Formula; System; Functional; Remark; Theoretical Γ-point band gap of the cell before the molecule is introduced [eV]; Theoretical Γ–Γ gap of the periodic cell at the reactant-complex geometry [eV]
Si28B24N54C8H10 model of amorphous SiBCN with 8 at.% hydrogen; reaction Si-N + HBr → Si-Br + H-N of one molecule with one Si-N bond, one typical 1.67 Å Si–N bond, bonded neighbours: 3 N and 1 C for the target Si, 3 Si for the outgoing N, whose back-bonds lie at 124° and 140° to the bond; r2SCAN+rVV10; "the glass is a bond-switching model; this glass's gap and easiest reactions may be those of defects"; 2.25; 2.25